Calculated properties

Within r2SCAN+rVV10, Nb5In2 (space group I4/mmm) is found to have a magnetic moment of 0.00 μB/atom.